DFT results

SrSn2Se3, (010) film, about 11 Å thick (on the ordered crystal's own axes), with Te for the outermost Se | HSE12 | electron affinity: 3.61 eV
SrCoTeO5(110) slab (#15), 10.4 Å slab | hybrid DFT (HSE06) | electron affinity: 2.94 eV
PbS(010) slab (#11), 8.0 Å slab | EV93 | electron affinity: 2.83 eV [measured: PbS (Fm-3m): electron affinity = 4.6 eV (300 K)]
Ac2S2Te (P-3m1), (11-20) surface, 9.7 Å film | TASK | electron affinity: 1.08 eV
Sn2Zr3Se8 (C2/m), (110) surface, 6.7 Å film | DFT (r2SCAN) | electron affinity: 4.38 eV
RbLuO2(11-20) slab (#194), 8.5 Å slab | DFT (r2SCAN) | electron affinity: 0.83 eV
MgTe2(010) slab (#58), 14.1 Å slab | DFT (LDA) | electron affinity: 4.35 eV
Sn2PtS6 (C2/m), sheet, 1 layer | optB86b-vdW | electron affinity: 4.98 eV
ZnTiO3 (Cmc21), (010) surface, 13.7 Å film | HISS | electron affinity: 2.98 eV
HgP2(100) slab (#33), 9.8 Å slab | DFT-PBEsol | electron affinity: 3.69 eV
MgAu2F8 (#12), isolated sheet, 1-layer-thick film | r2SCAN+D3(BJ) | electron affinity: 6.00 eV
TiGeO4(100) slab (#12), 9.3 Å slab | DFT (r2SCAN) | electron affinity: 4.06 eV